Simulation summary

Formula, Space group, Case, Method, Remark, Result
Pb₂SSe(100), "P4/nmm, #129", 4.3 Å thick, TPSS, -, EA 3.01 eV
Sr4Bi3, I-43d, "Ge substituting for Bi, 8.33% Ge", DFT (LDA), doubtful, DOS within ~0.4 eV of E_F 0.595 states/eV per atom
tetragonal lanthanum vanadate(100), -, 11.3 Å thick, WC, -, EA 4.09 eV
TiHfGe₂(010), "Amm2, #38", 7.6 Å thick, DFT-PBE, -, DOS within ~0.2 eV of E_F 0.789 states/eV per atom
GaAl₂InO₆, "Cm, #8", -, SevenNet-0 (machine-learned potential), -, K_0 147 GPa
Zn₂SSe(11-20), "R3m, #160", 5.8 Å thick, DFT (LDA), -, E_vac − E_VBM 5.87 eV
tetragonal rutile tin dioxide(100), -, 7.3 Å thick, rigid-ion Morse (force field), -, surface energy per unit area 2.19 J/m^2
Sc2O3, P-3m1, "(0001) surface, 11.1 Å film", DFT-PBE, doubtful: it includes the strain energy of another functional's geometry, surface energy per unit area 0.36 J/m^2
InCuNa₂P₂, -, "thin film exposing the (001) face, ≈7 Å thick, Na → Li substitution at the outermost Na sites", DFT-PBE, -, mean nearest-neighbour distance 2.743 Å; vertical height h between the lowest and highest atoms 4.191 Å; d_NN between a substituted site and the rest of the film 2.943 Å
BiMnSbTe₄, "R3m, #160", "ultrathin sheet, 1-layer slab", r2SCAN+rVV10, -, maximum local spin moment 4.317 Bohr magnetons
AlScY₂N₄, "R3m, #160", "C-for-N substitution (next to 3 Al and 3 Y), site fraction 1/16", DFT-r2SCAN, -, computed maximum gap around the Fermi energy 0.309 eV; computed gap between the highest occupied and lowest unoccupied levels 0.309 eV
Sc3InN4, C2/m, -, MACE-MPA-0 (machine-learned potential), -, formation enthalpy -1.40 eV atom⁻¹